Simulation summary

HSE06 predicts that a random solid solution of CuAlTe1.5Se0.5 [I-42d] has a gaps to the conduction edge at other points (near k = (0.06, 0, 1)) of 2.38 eV and a gaps to the conduction edge at other points (zone-boundary point k = (0.5, 0.5, 0)) of 2.52 eV.